Computed values

Task: estimate the DFT-PBEsol result for trigonal ordered Ga0.5Al0.5N(11-20) surface [P3m1, trigonal] (4.7 Å thick).
Answer: surface formation energy 2.21 J/m2